Calculated properties

Formula & Symmetry & System & Theory & Remark & Result \\
\hline
ZrCuGe2 & P4/nmm, #129 & - & DFT (LDA) & - & D(E) averaged from about 0.2 eV below to about 0.2 eV above E_F 0.412 states/eV per atom \\
TiCr5 & C2/m, #12 & biaxial ε_∥ = -0.8%, (010) plane & r2SCAN+rVV10 & - & D(E) averaged from about 0.2 eV below to about 0.2 eV above E_F 0.617 states/eV per atom \\
TaPt & P4/nmm, #129 & biaxial ε_∥ = -3%, (100) plane & DFT (r2SCAN) & - & D(E) averaged from about 0.2 eV below to about 0.2 eV above E_F 0.477 states/eV per atom; mean magnitude of the group velocity on the Fermi surface 5.537 10⁵ m/s; strain energy E_s 23.75 meV per atom; mean in-plane stress (negative in compression) -7.364 GPa \\
K2CdF6 & Fm-3m, #225 & at the lattice parameters of Rb2CdF6 & DFT (r2SCAN) & doubtful: a missing or small moment may come from starting with too little spin, or none & D(E) averaged from about 0.2 eV below to about 0.2 eV above E_F 0.979 states/eV per atom \\
PtCu & Pm-3m & - & WC & - & D(E) averaged from about 0.2 eV below to about 0.2 eV above E_F 1.264 states/eV per atom; mean magnitude of the group velocity on the Fermi surface 2.958 10⁵ m/s \\
Nd2Ni2Ga & Immm, #71 & - & DFT-PBEsol & - & D(E) averaged from about 0.2 eV below to about 0.2 eV above E_F 2.715 states/eV per atom; spin polarisation in the vicinity of the Fermi level 72.61 %; maximum local spin moment 3.074 μ_B \\
1T-NbSe2 & P-3m1 & +1.5% uniaxial strain along [1-100], other dimensions held & HSE06+D3(BJ) & - & D(E) averaged from about 0.2 eV below to about 0.2 eV above E_F 0.440 states/eV per atom; mean magnitude of the group velocity on the Fermi surface 6.093 10⁵ m/s; strain energy E_s 2.488 meV per atom; uniaxial stress (tension positive) 2.404 GPa \\
W2SiGe & P2/m, #10 & at the lattice parameters of Ti2SiGe & hybrid DFT (HSE06) & - & D(E) averaged from about 0.2 eV below to about 0.2 eV above E_F 0.661 states/eV per atom; mean magnitude of the group velocity on the Fermi surface 5.332 10⁵ m/s \\
Hf2ZrN & Immm, #71 & - & hybrid DFT (HSE06) & - & D(E) averaged from about 0.2 eV below to about 0.2 eV above E_F 0.363 states/eV per atom; mean magnitude of the group velocity on the Fermi surface 4.410 10⁵ m/s \\
La2Ni2Al & Immm, #71 & - & PBEsol+SOC & - & D(E) averaged from about 0.2 eV below to about 0.2 eV above E_F 0.794 states/eV per atom \\
Pb5C4Ge & I-4m2 & +1% biaxial strain in the (001) plane & hybrid DFT (HSE06) & - & D(E) averaged from about 0.2 eV below to about 0.2 eV above E_F 0.146 states/eV per atom; strain energy E_s 1.657 meV per atom; mean in-plane stress (negative in compression) 1.168 GPa \\
L12 CrPd3 & Pm-3m, #221 & [110], [001] shear strain component = +6.75% & HSEsol & not the ground state & D(E) averaged from about 0.2 eV below to about 0.2 eV above E_F 0.629 states/eV per atom; spin polarisation in the vicinity of the Fermi level 41.91 %; maximum local spin moment 3.589 μ_B; strain energy E_s -1.687 meV per atom; shear stress τ 5.867 GPa \\